Simulation summary

r²SCAN+U, scaled to measurement run on ZnTiN2 [Pna21] (remark: relaxed in a mixed state, so perhaps too high) finished: Mn²⁺ emission energy (r2SCAN+U) = 2.22 eV
GGA-PBEsol run on strontium zirconate [Pnma, no. 62], (001) facet finished: specific surface energy = 1.22 J m⁻²
r²SCAN run on IrNiF6 [R-3, no. 148] finished: heat of formation = -1.89 eV per atom
r²SCAN+rVV10 run on La5PSe4 [I4/mmm, no. 139] finished: bulk modulus K = 76 GPa
r²SCAN+rVV10 run on InZnAgTe3 [I-42d, no. 122], (105) facet (remark: perhaps lowered by a distortion) finished: specific surface energy = 0.43 J m⁻²
r²SCANh run on Ho5PbTe5 [C2/m, no. 12] (remark: 4f moments left out) finished: total magnetic moment per atom = 0.00 Bohr magnetons per atom
r²SCAN run on La2AuZn3 [Fmmm] finished: heat of formation = -0.55 eV per atom
a fit to the RPA's screening (on r²SCAN's bands) run on pyrite-type MgTe2 [Pa-3] finished: inverse screening length μ = 1.17 Å⁻¹
r²SCAN+rVV10 run on Pr2MgSb4 [P-4m2], (111) surface finished: work function = 4.27 eV
r²SCAN run on WBi4Si5O18 [Pm, no. 6] finished: largest atomic magnetic moment = 0.75 μ_B, saturation magnetization = 0.00 T, energetic preference for ferromagnetism over the lowest-lying alternative ordering = -3 meV per magnetic atom
r²SCAN+rVV10 run on ThSbSe [P4/nmm, no. 129] finished: bulk modulus K = 87 GPa
RPBE run on Sc2AsS [R-3m, no. 166], (10-14) facet (remark: on (10−14), next to Sc) finished: activation barrier Ea for dissociating gaseous H2 on the surface, calculated with the RPBE functional = 1.62 eV, RPBE transition-state energy for H2 dissociation = 1.62 eV, dissociative chemisorption energy of H2 with fragments on neighbouring sites at the RPBE level = 1.29 eV
an optimally tuned hybrid (PBE-based, from HSE06's permittivity) run on TiPbO4 [I4_1md, no. 109], permittivity: HSE06 finished: tuned short-range Fock exchange fraction α = 18.5 %, mean-square spread of the Wannier orbital chosen for optimal tuning = 1.05 Å²
HSE06+D3 run on ordered Mg0.25Cd0.75S [Pmn2_1, no. 31] finished: calculated E_gap = 2.86 eV
r²SCANh run on Ag40Sb7BS32 [Cm, no. 8] finished: calculated E_gap = 1.60 eV
HSE run on Zr7SiO16 [P1, no. 1] finished: calculated E_gap = 5.63 eV
r²SCAN with independent particles and HSE06's gap, where absorption reaches 1 per μm run on CaSe2C2N2 [C2/c, no. 15], gap: HSE06, wavelength: 589, thickness: 500 (remark: by direct transitions alone, 0.26 eV above the indirect gap) finished: photon energy at which the absorption coefficient reaches 1 μm⁻¹ = 4.35 eV
r²SCAN run on InEr3Se2 [Immm, no. 71] finished: cell volume per atom = 24.9 A^3/atom
r²SCAN run on Zn3CuNi4 [I4/mmm, no. 139] finished: bulk modulus K = 177 GPa
r²SCAN run on Mg4ZrTi5O16 [P1], (110) surface finished: specific surface energy = 1.28 J m⁻²
r²SCAN+rVV10, against HSE06's band edges run on uzonite (tetraarsenic pentasulfide), Cl at an interstitial site (Cl(i)) finished: defect donor level below the conduction band edge = 1.41 eV, acceptor charge transition level referenced to the VBM = 1.18 eV, depth of the defect's deepest level from the nearer band edge = 1.18 eV
r²SCAN run on InGa3As4 [P-43m] finished: mass per unit volume = 5.36 g cm⁻³, energy above the convex hull of competing phases = 20 meV per atom, cohesion energy = 3.22 eV per atom
the study of doping limits (r²SCAN, against HSE06's band edges) run on CaFe2O4-type strontium yttrium oxide finished: E_CBM − E_pin for n-type doping = 0.34 eV, lowest Fermi level attainable by p-type doping, referenced to the VBM = 0.78 eV
r²SCAN+U run on Na12Co4GeO4(CO3)4(PO4)3 [P1] finished: cell volume per atom = 11.7 A^3/atom